{"formula": "SnGe2Si3N8", "sg": "Pm", "xc": "r²SCAN", "shortest Si–neighbor distance in the first coordination shell [angstrom]": 1.724, "longest Si–X distance (X = first-shell neighbor) [angstrom]": 1.806}
{"formula": "Ni₃PdSi₄", "sg": "Pm, no. 6", "xc": "GGA-PBEsol", "shortest Si–neighbor distance in the first coordination shell [angstrom]": 2.235, "longest Si–X distance (X = first-shell neighbor) [angstrom]": 2.754}
{"formula": "GeSi2N4", "sg": "Cc", "xc": "GGA-PBE", "shortest Si–neighbor distance in the first coordination shell [angstrom]": 1.728, "longest Si–X distance (X = first-shell neighbor) [angstrom]": 1.786}
{"formula": "Ge₃Si₅Ti₈", "sg": "Pm, no. 6", "xc": "GGA-PBEsol", "shortest Si–neighbor distance in the first coordination shell [angstrom]": 2.572, "longest Si–X distance (X = first-shell neighbor) [angstrom]": 3.127}
{"formula": "O₆Si₂Sn", "sg": "C2, no. 5", "xc": "LDA", "shortest Si–neighbor distance in the first coordination shell [angstrom]": 1.614, "longest Si–X distance (X = first-shell neighbor) [angstrom]": 1.633}
{"formula": "Ti2TaVGe2Si6", "sg": "C2", "xc": "GGA-PBEsol", "shortest Si–neighbor distance in the first coordination shell [angstrom]": 2.489, "longest Si–X distance (X = first-shell neighbor) [angstrom]": 3.272}
{"formula": "GeSiW", "sg": "Cm, no. 8", "xc": "r²SCAN", "shortest Si–neighbor distance in the first coordination shell [angstrom]": 2.591, "longest Si–X distance (X = first-shell neighbor) [angstrom]": 2.728}
{"formula": "Ge₃O₈Si", "sg": "C2/m, no. 12", "xc": "GGA-PBEsol", "shortest Si–neighbor distance in the first coordination shell [angstrom]": 1.784, "longest Si–X distance (X = first-shell neighbor) [angstrom]": 1.835}
{"formula": "NiPtSi₄Ti₂", "sg": "Pm, no. 6", "xc": "GGA-PBE", "shortest Si–neighbor distance in the first coordination shell [angstrom]": 2.297, "longest Si–X distance (X = first-shell neighbor) [angstrom]": 2.900}
{"formula": "MgZnSi2N4", "sg": "P21", "xc": "GGA-PBE", "shortest Si–neighbor distance in the first coordination shell [angstrom]": 1.741, "longest Si–X distance (X = first-shell neighbor) [angstrom]": 1.773}
{"formula": "CGeSi₆", "sg": "Cm, no. 8", "xc": "r²SCAN", "shortest Si–neighbor distance in the first coordination shell [angstrom]": 1.928, "longest Si–X distance (X = first-shell neighbor) [angstrom]": 2.454}
{"formula": "PtSi₄Ti₃", "sg": "Pm, no. 6", "xc": "GGA-PBE", "shortest Si–neighbor distance in the first coordination shell [angstrom]": 2.439, "longest Si–X distance (X = first-shell neighbor) [angstrom]": 2.847}
{"formula": "GeSi₃Ti₃Zr", "sg": "Pm, no. 6", "xc": "GGA-PBEsol", "shortest Si–neighbor distance in the first coordination shell [angstrom]": 2.404, "longest Si–X distance (X = first-shell neighbor) [angstrom]": 2.847}
{"formula": "CoGeNiSi", "sg": "P2₁/m, no. 11", "xc": "GGA-PBE", "shortest Si–neighbor distance in the first coordination shell [angstrom]": 2.258, "longest Si–X distance (X = first-shell neighbor) [angstrom]": 2.386}
{"formula": "edgarbaileyite (Hg₆O₇Si₂)", "xc": "PBE+D3(BJ)", "shortest Si–neighbor distance in the first coordination shell [angstrom]": 1.629, "longest Si–X distance (X = first-shell neighbor) [angstrom]": 1.659}
{"formula": "Al₂GeO₇Si", "sg": "Cm, no. 8", "xc": "GGA-PBE", "shortest Si–neighbor distance in the first coordination shell [angstrom]": 1.597, "longest Si–X distance (X = first-shell neighbor) [angstrom]": 1.703}